First-principles data

HSE06+SOC predicts that the ZnS0.1875Se0.6875Te0.125/ZnSe heterojunction on a (001) GaAs substrate has a CBO (ZnSe relative to ZnS0.1875Se0.6875Te0.125) of -0.012 eV, a VBO (ZnS0.1875Se0.6875Te0.125 relative to ZnSe) of 0.190 eV, a calculated band gap of ZnS0.1875Se0.6875Te0.125 of 2.141 eV and a calculated band gap of ZnSe of 2.318 eV. HSE06+SOC predicts that CdS/Hg0.625Cd0.375S on InP(110) has a CBO (Hg0.625Cd0.375S relative to CdS) of -0.718 eV, a VBO (CdS relative to Hg0.625Cd0.375S) of -0.444 eV, a calculated band gap of CdS of 2.087 eV and a calculated band gap of Hg0.625Cd0.375S of 0.924 eV. HSE06+SOC gives the SiGe (Ge fraction 0.34375)/SiGe (Ge fraction 0.125) heterojunction on a (001) Si substrate a CBO (Si0.875Ge0.125 relative to Si0.65625Ge0.34375) of -0.080 eV, a VBO (Si0.65625Ge0.34375 relative to Si0.875Ge0.125) of 0.227 eV, a calculated band gap of Si0.65625Ge0.34375 of 0.875 eV and a calculated band gap of Si0.875Ge0.125 of 1.022 eV. HSE06+SOC gives the Ge/ZnMgS (Zn fraction 0.125) heterojunction on a (110) Ge substrate (remark: this method failed a lab check: barrier for electrons) a CBO (Zn0.125Mg0.875S relative to Ge) of 0.434 eV.